Calculated properties

We ran r2SCAN+rVV10 on PtCu2Cl6 [C2/m] and found that its largest local moment is 0.57 Bohr magnetons, its saturation magnetic polarisation Js is 0.00 T and its energy advantage of parallel spin alignment over the best alternative arrangement is -9 meV per magnetic atom.